DFT results

According to DFT (r2SCAN), a La_C center in diamond (C) has a distance from the La atom to its nearest neighbour, C (charge -1) of 2.02 Å and a displacement of the La atom from the lattice site (charge -1) of 0.05 Å.
At the DFT (r2SCAN) level, a La_Si center in 3C-SiC (F-43m) shows a distance from the La atom to its nearest neighbour, C (charge 0) of 2.28 Å, a displacement of the La atom from the lattice site (charge 0) of 0.20 Å, a distance from the La atom to its nearest neighbour, C (charge -1) of 2.29 Å and a displacement of the La atom from the lattice site (charge -1) of 0.02 Å.